NaICl2 [R-3m], neutral Na vacancy, 28-atom cell, from the pure elements by PBEsol → formation energy E_f 3.4 eV
RbCrS2O8 [P-3], sulfur-site vanadium, substituted fraction x = 1/6 by r2SCAN+rVV10 → total magnetization of the cell 8 μ_B, maximum atom-resolved spin moment 2.251 μ_B
ZnGa2Po2Te2 [C2] by PBEsol → ΔHf -0.2 eV per atom
Sc3In2GaN6 [P-3m1], V_Sc^0 center (site 2 of 2), supercell of 36 atoms by HSE06 → computed largest eigenvalue gap in the neighborhood of the Fermi level 2.225 eV, computed HOMO-LUMO energy gap ΔEHL 0.000 eV, maximum atom-resolved spin moment 0.097 μ_B
RuAgSn4 [Fmmm], neutral Ru interstitial, 24-atom cell by r2SCAN → maximum atomic displacement in the host lattice 0.178 angstrom
Hf4CuS8 [I-4m2], V_Hf^0 center, pure-element reservoirs, 26-atom supercell by SevenNet-l3i5 (machine-learned potential) → formation energy E_f 5.7 eV
RbK2Ag3C6 [C2/m] by AM05 → ΔHf 0.4 eV per atom
Ta2CSb2 [R-3m] by MS-B86bl (remark: doubtful: it includes the strain energy of another functional's geometry) → ΔHf -0.3 eV per atom
Ag2SiSe3 [P21/c], (010) surface, film thickness 10.3 Å by r2SCAN+rVV10 → conduction band minimum below the vacuum level 3.8 eV
Mo3S2Se4, freestanding sheet by PBEsol (remark: doubtful) → IP 5.3 eV
ordered Mg0.8Zn0.2S0.2Te0.6Se0.2 [P1] by SevenNet-l3i5 (machine-learned potential) → transverse sound velocity vt of the polycrystalline aggregate 2.070 km/s, Debye temperature from elastic wave velocities 223.1 K
SnPt2STe3Se2 [Cm] by rVV10 (remark: doubtful: it relaxed to a cell whose proportions differ from the given one's by over 8%) → average DOS within approximately ±0.4 eV of the Fermi level 0.352 states/eV per atom, energy of mixing ΔE_mix (reference states: SnPt2SSe5 and SnPt2STe5, both in space group Cm) 21.26 meV atom⁻¹
Fr4OCl2 [I4/mmm], (100) surface, film thickness 5.8 Å by r2SCAN+D4 → computed band gap 1.3 eV
Li2US3 [C2/m], neutral Li vacancy (site 2 of 3), 36-atom cell, from the pure elements by r2SCAN (remark: doubtful: it includes the strain energy of another functional's geometry) → formation energy E_f 2.4 eV
ThIrSi3 [I4mm], Si_Ir^0 center, supercell of 25 atoms by HSE06 → average DOS within approximately ±0.4 eV of the Fermi level 0.340 states/eV per atom
TiNi4P2 [P42/mnm], (001) surface, 7.0 Å film by HSE06 → average DOS within approximately ±0.2 eV of the Fermi level 0.503 states/eV per atom
In2Sb3GaTe9 [Cm] by MACE-MPA-0 (machine-learned potential) (remark: doubtful: it includes the strain energy of another functional's geometry) → ΔHf -0.2 eV per atom
W2Cr, (101) film, about 12 Å thick ({310} on the underlying cubic axes) by rMS-RPBEl → electron work function 3.6 eV
LaYMo2N6 [Pm] by r2SCAN0 (remark: doubtful: it includes the strain energy of another functional's geometry) → energy of mixing ΔE_mix (reference states: YMoN3 and LaMoN3, both in space group P21/m) 18.58 meV atom⁻¹
FePd2Ni7 [P2/m], Cu_Pd center, substituted fraction x = 1/6 by HSE06 (remark: doubtful: it includes the strain energy of another functional's geometry) → substitutional energy 0.4 eV
MgSc5Pt4 [P4/mmm] by PBEsol → V/N 18 A^3/atom
ordered Hf0.5Ti0.5TaGe [I4mm] by PBEsol → average DOS within approximately ±0.2 eV of the Fermi level 0.491 states/eV per atom, G_Hill 55.19 GPa, Young's modulus (Voigt–Reuss–Hill average) 148.8 GPa, elastic stiffness constant C11 200.8 GPa, elastic stiffness constant C12 185.3 GPa, elastic stiffness constant C13 91.37 GPa
HfTaSSe3 [P3m1], Br_S center, substituted fraction x = 1/4 by optB88-vdW (remark: doubtful: it includes the strain energy of another functional's geometry) → substitutional energy -0.2 eV
CaRu2P2 [I4/mmm], Sr_Ca center, substituted fraction x = 1/5 by TM → average DOS within approximately ±0.4 eV of the Fermi level 0.312 states/eV per atom